Simulation summary

| Compound | Symmetry | Case | Theory | Remark | Result | measured |
|---|---|---|---|---|---|---|
| Hf2Rh | Fd-3m | - | r²SCAN+rVV10 | - | density 13.26 g/cm³; cohesive energy 7.03 eV/atom; states at Fermi level 0.799 per eV per atom | - |
| WZnAl2 | P4/nmm | - | DFT (PBEsol) | - | formation energy -0.10 eV/atom | - |
| PdGe64 | R-3m | interstitial P atom (P_{i}) | r2SCAN meta-GGA | with the framework broken | binding energy of one added P atom -2.54 eV | - |
| Ba17CdCr12S36 | P1 | - | HSE06 hybrid DFT | the magnetic order is undecided | magnetic moment 0.00 μB/atom | - |
| BaAl2Se4 | Cccm | gap: HSE06, wavelength: 589, thickness: 500 | r²SCAN with independent particles and HSE06's gap, at 589 nm | - | refractive index at 589 nm, if that lies below the direct gap 2.28; birefringence at 589 nm, if that lies below the direct gap 0.080 | - |
| K2HgSnS4 | I-42m | - | r²SCAN+rVV10 | - | shear modulus 17 GPa; Young's modulus 42 GPa | - |
| smithsonite (ZnCO3) | R-3c | - | HSE06 hybrid DFT | - | calculated least direct gap 6.82 eV | - |
| NaNb3O6 | Immm | - | r2SCAN meta-GGA | - | volume 11.9 Å³/atom | - |
| Cd3ZnTe4 | I-42m | - | an optimally tuned hybrid with spin-orbit coupling | - | calculated band gap 1.81 eV | - |
| calcium magnesium dioxide | Pnma | - | r2SCAN meta-GGA | - | magnetic moment 0.00 μB/atom | - |
| Cd4Te3Se | Pmm2 | - | derived from HSE06, and from the study of doping limits (r²SCAN+rVV10, against HSE06's band edges) | - | span between the two doping limits 2.07 eV | - |
| BeGeSb2 | I-42d | - | r2SCAN meta-GGA | - | shear modulus 41 GPa; Young's modulus 100 GPa | - |
| CsIn5S8 | C2/m | - | the study of doping limits (r²SCAN, against HSE06's band edges) | - | n-type doping limit below the conduction-band bottom 0.28 eV | - |
| α-iron sesquioxide | R-3c | - | r2SCAN meta-GGA | - | largest atomic moment 3.70 μB; magnetisation 0.00 T; lead of parallel spins over the best other order -398 meV per magnetic atom | ordered moment = 4.9 μB (α, for Fe), saturation magnetisation = 0.00276 T (hematite, weak net moment of antiferromagnet) |
| BaC4O4 | I4/mcm | (100) surface | r²SCAN+rVV10 | - | surface energy 0.44 J/m2 | - |
| LaAl2Ge2 | P-3m1 | - | r2SCAN meta-GGA | - | mean surface energy of the equilibrium shape 0.78 J/m²; share of the equilibrium shape on its main form of face 44 %; flatness of the equilibrium shape 1.036; elongation of the equilibrium shape 1; sphericity of the equilibrium shape 0.92; formation energy of a 5 nm particle -0.407 eV per atom | - |
| TaReSi(111) | Pnma | - | r²SCAN+rVV10 | - | work function 4.52 eV | - |
| LiDy4Se5 | I4/m | - | r2SCAN meta-GGA | - | formation energy -2.02 eV/atom | - |
| LiSr2Zn | Amm2 | compare: mixture | DFT (PBEsol) | - | volume in PBEsol 32.90 Å³ per atom; formation energy in PBEsol -0.058 eV per atom | - |
| Li2ZnF4 | P4122 | - | r2SCAN meta-GGA | - | shear modulus 30 GPa; Young's modulus 78 GPa | - |
| Ba4PdIn3(001) | Pmm2 | - | r2SCAN meta-GGA | - | adsorption energy of whole H2S in r2SCAN -0.64 eV | - |
| cubic lanthanum aluminum oxide | - | - | a search for surface states (r²SCAN) | may differ on a face or cut of like energy; the crystal distorts in a learned potential | calculated reach of empty surface states into the gap 0.00 eV; calculated reach of filled surface states into the gap 0.19 eV; calculated part of the gap that surface states fill 0.19 eV | - |
| SrNiGe3 | I4mm | - | r2SCAN meta-GGA | - | bulk modulus 83 GPa | - |
| ScNi2Ge(11-20) | P63/mmc | - | learned potential, on a structure that it relaxed and DFT didn't | - | adsorption energy of O by a learned potential, on a structure that it relaxed and DFT didn't -1.629 eV | - |